First-principles data

Formula  Symmetry  System  Functional  Result
B5N4P  I-4  -  LDA  calculated largest gap near EF 3.065 eV; calculated energy gap between occupied and unoccupied states 3.065 eV
TlCr3Se5  P-1  Ni substituting for Cr (site 3 of 4), 1 in 12  HSE06  density of electronic states g(E) within roughly 0.4 eV on either side of the Fermi level 0.147 states/eV per atom; spin polarisation near the Fermi level 74.37 %; total spin magnetic moment of the cell 34 μ_B; largest on-site spin moment 3.171 μ_B